Calculated properties

With HSE06 (partly with r2SCAN force constants) + T-matrix and Boltzmann transport, we obtain for Zn on Al's site in AlSb (F-43m) (charge -1, no free-carrier scattering) (remark: the same calculation in r2SCAN missed its lab check on dopants that give free carriers; the defect's scattering is probably a little low) a lattice heat conductivity for 1 × 10¹⁷ defects per cubic centimetre at 300 K of 68.5 W/(m·K), a phonon heat conductivity for 1 × 10¹⁸ defects per cubic centimetre at 300 K of 67.9 W/(m·K), a lattice heat conductivity for 1 × 10¹⁹ defects per cubic centimeter at 300 K of 62.7 W/(m·K), a lattice thermal conductivity at 300 K for a defect concentration of 1 × 10²⁰ cm⁻³ of 41.7 W/(m·K) and a κ$_{lat}$(300 K) at a defect concentration of 1×10²¹ cm⁻³ of 18.4 W/(m·K).

With r2SCAN + T-matrix and Boltzmann transport, we obtain for interstitial Fe in bixbyite In2O3 (Ia-3) (charge +2, 4 unpaired electrons, no free-carrier scattering, 1e20 defects/cm³) (remark: this method missed its lab check on dopants that give free carriers; the defect's scattering is probably a little low; leaves out scattering by the defect's spin or reorientation; may not be converged in the phonon mesh; rough, as an atom is too loosely held to be harmonic) a κ$_L$ (300 K, boundary MFP 20 nm) of 3.04 W/(m·K), a κ$_L$ (300 K, boundary MFP 100 nm) of 4.26 W/(m·K) and a κ$_L$ (300 K, boundary MFP 1000 nm) of 6.20 W/(m·K).

With r2SCAN + T-matrix and Boltzmann transport, we obtain for Li on C's site in 4H-SiC (P63mc) (4H polytype, quasi-cubic (k) C site, charge +3, Li relaxed off the site, like an interstitial beside a vacancy, no free-carrier scattering, averaged over directions) (remark: this method missed its lab check on dopants that give free carriers; the defect's scattering is probably a little low) a lattice heat conductivity for 1 × 10¹⁷ defects per cubic centimetre at 300 K of 426 W/(m·K), a phonon heat conductivity for 1 × 10¹⁸ defects per cubic centimetre at 300 K of 409 W/(m·K), a lattice heat conductivity for 1 × 10¹⁹ defects per cubic centimeter at 300 K of 323 W/(m·K) and a lattice thermal conductivity at 300 K for a defect concentration of 1 × 10²⁰ cm⁻³ of 167 W/(m·K).

With PBEsol (partly with r2SCAN force constants) + T-matrix and Boltzmann transport, we obtain for a Te-on-P substitution in zinc-blende InP (F$\bar{4}$3m) ([defect] = 1×10²⁰ cm⁻³, q = +1, ignoring scattering from mobile carriers) (remark: the same calculation in r2SCAN missed its lab check on dopants that give free carriers; the defect's scattering is probably a little low) a κ$_L$ (300 K, boundary MFP 20 nm) of 3.64 W/(m·K), a κ$_L$ (300 K, boundary MFP 100 nm) of 7.64 W/(m·K) and a κ$_L$ (300 K, boundary MFP 1000 nm) of 13.7 W/(m·K).

With PBEsol (partly with r2SCAN force constants) + T-matrix and Boltzmann transport, we obtain for a Ba-on-Mg substitution in rock-salt MgO (1 × 10²⁰ neutral defects per cubic centimeter) (remark: the same calculation in r2SCAN missed its lab check) a κ$_L$ (300 K, boundary MFP 20 nm) of 15.1 W/(m·K), a κ$_L$ (300 K, boundary MFP 100 nm) of 21.9 W/(m·K) and a κ$_L$ (300 K, boundary MFP 1000 nm) of 27.6 W/(m·K).

Calculations on a Mg-on-In substitution in ZnInGaO$_4$ (R3m) (ordered approximant, 1e20 defects/cc, each with charge -1, excl. free-carrier scattering, directional avg.) with HSE06 (partly with r2SCAN force constants) + T-matrix and Boltzmann transport (remark: the same calculation in r2SCAN missed its lab check on dopants that give free carriers; the defect's scattering is probably a little low; the real, disordered material conducts heat much less well) yield a κ$_{lat}$ at 300 K with the defect modeled as a pure force-constant perturbation of 23.9 W/(m·K).

With PBEsol (partly with r2SCAN force constants) + T-matrix and Boltzmann transport, we obtain for a F interstitial in wurtzite BeO (P6$_3$mc) (defects of charge -1, no scattering by free electrons or holes, mean over crystal directions) (remark: the same calculation in r2SCAN missed its lab check on dopants that give free carriers; the defect's scattering is probably a little low) a lattice heat conductivity for 1 × 10¹⁷ defects per cubic centimetre at 300 K of 370 W/(m·K), a phonon heat conductivity for 1 × 10¹⁸ defects per cubic centimetre at 300 K of 363 W/(m·K), a lattice heat conductivity for 1 × 10¹⁹ defects per cubic centimeter at 300 K of 306 W/(m·K), a lattice thermal conductivity at 300 K for a defect concentration of 1 × 10²⁰ cm⁻³ of 150 W/(m·K) and a κ$_{lat}$(300 K) at a defect concentration of 1×10²¹ cm⁻³ of 50.1 W/(m·K).

Calculations on a W interstitial in diamond cubic Si (Fd$\bar{3}$m) (1 × 10²⁰ neutral defects per cubic centimeter) with r2SCAN + T-matrix and Boltzmann transport (remark: this method missed its lab check) yield a phonon thermal conductivity at 300 K including only the defect's force-constant perturbation and not its mass of 102 W/(m·K).

Calculations on an In-on-B substitution in cubic BP (charge-neutral) with HSE06 (partly with r2SCAN force constants) + T-matrix and Boltzmann transport (remark: the same calculation in r2SCAN missed its lab check; rough, as it's largely extrapolated to long waves; from a small supercell, whose images affect the defect strongly) yield a κ$_{lat}$(300 K) at a defect concentration of 1×10²¹ cm⁻³ of 40.9 W/(m·K).

Calculations on an As interstitial in sapphire (Al$_2$O$_3$) (defects of charge +3 at 1×10²⁰ cm⁻³, no scattering by free electrons or holes, mean over crystal directions) with PBEsol (partly with r2SCAN force constants) + T-matrix and Boltzmann transport (remark: the same calculation in r2SCAN missed its lab check on dopants that give free carriers; the defect's scattering is probably a little low) yield a phonon thermal conductivity at 300 K including only the defect's force-constant perturbation and not its mass of 26.4 W/(m·K).

With HSE06 (partly with r2SCAN force constants) + T-matrix and Boltzmann transport, we obtain for a Si-on-Hf substitution in monoclinic HfO$_2$ (neutral charge state, relaxed off-site Si, defect density 1e20 cm^-3, orientation-averaged) (remark: the same calculation in r2SCAN missed its lab check; the host's anharmonic force constants fit less well than usual) a lattice thermal conductivity κ$_L$ at 300 K in the mass-only approximation for defect scattering of 12.2 W/(m·K) and a κ$_{lat}$ at 300 K with the defect modeled as a pure force-constant perturbation of 9.24 W/(m·K).

Calculations on Ta on Al's site in zinc-blende AlAs (F-43m) (neutral, 2 unpaired electrons, 1e20 defects/cm³) with PBEsol (partly with r2SCAN force constants) + T-matrix and Boltzmann transport (remark: the same calculation in r2SCAN missed its lab check; leaves out scattering by the defect's spin or reorientation) yield a κ$_L$ (300 K, boundary MFP 20 nm) of 5.98 W/(m·K), a κ$_L$ (300 K, boundary MFP 100 nm) of 11.3 W/(m·K) and a κ$_L$ (300 K, boundary MFP 1000 nm) of 17.5 W/(m·K).

With HSE06 (partly with r2SCAN force constants) + T-matrix and Boltzmann transport, we obtain for a Te-on-Sb substitution in GaSb-I ([defect] = 1×10²⁰ cm⁻³, q = +1, ignoring scattering from mobile carriers) (remark: the same calculation in r2SCAN missed its lab check on dopants that give free carriers; the defect's scattering is probably a little low) a κ$_{lat}$ at 300 K with the defect modeled as a pure force-constant perturbation of 36.5 W/(m·K).

Calculations on corundum-type Ga$_2$O$_3$ (mean over all directions) with PBEsol (partly with r2SCAN force constants) + Boltzmann transport (3- and 4-phonon and isotope scattering) (remark: not checked against measurements) yield a κ$_L$ (300 K, boundary MFP 20 nm) of 5.75 W/(m·K), a κ$_L$ (300 K, boundary MFP 100 nm) of 8.86 W/(m·K) and a κ$_L$ (300 K, boundary MFP 1000 nm) of 12.9 W/(m·K).

With r2SCAN + T-matrix and Boltzmann transport, we obtain for substitutional Te in diamond (C) (defect charge +2, carrier-phonon scattering not included) (remark: this method missed its lab check on dopants that give free carriers) a lattice heat conductivity for 1 × 10¹⁷ defects per cubic centimetre at 300 K of 2310 W/(m·K), a phonon heat conductivity for 1 × 10¹⁸ defects per cubic centimetre at 300 K of 2120 W/(m·K), a lattice heat conductivity for 1 × 10¹⁹ defects per cubic centimeter at 300 K of 1410 W/(m·K) and a lattice thermal conductivity at 300 K for a defect concentration of 1 × 10²⁰ cm⁻³ of 455 W/(m·K).

Calculations on an In-on-Zr substitution in monoclinic ZrO$_2$ (P2$_1$/c) (defects of charge -1 at 1×10²⁰ cm⁻³, no scattering by free electrons or holes, mean over crystal directions) with HSE06 (partly with r2SCAN force constants) + T-matrix and Boltzmann transport (remark: the same calculation in r2SCAN missed its lab check on dopants that give free carriers; the defect's scattering is probably a little low; the host's anharmonic force constants fit less well than usual) yield a κ$_{lat}$ at 300 K with the defect modeled as a pure force-constant perturbation of 10.6 W/(m·K).